First-principles data

[HSE06 hybrid DFT] 4H-silicon carbide (space group P6_3mc, #186), complex of a magnesium substitutional on silicon and a gallium substitutional on silicon (Mg(Si)–Ga(Si)), 4H polytype, charge 0, spin 3/2, on the hexagonal site of Si and the quasi-cubic site of Si, about Cs symmetry, nucleus: C with 2 Si at 1.82 Å, 1 Ga at 1.99 Å and 1 Mg at 2.08 Å, with the most spin: smallest-magnitude principal value of the ¹³C hyperfine tensor = -1.60 MHz, intermediate-magnitude principal value of the ¹³C hyperfine tensor = -2.73 MHz, ¹³C hyperfine principal value A_zz (largest in magnitude) = 46.8 MHz, core-polarization contribution to the ¹³C isotropic hyperfine coupling constant = -20.6 MHz
[r2SCAN meta-GGA] monoclinic zirconia, barium substitutional on zirconium (Ba(Zr)), overall spin moment 1 μB when the defect charge is -1, 0 μB when it is -2 (remark: one charge is never the lowest (negative U)): mass-weighted lattice relaxation ΔQ between the -1 and -2 charge states = 3.50 amu^½ Å, maximum atomic displacement between charge states -1 and -2 = 0.23 Å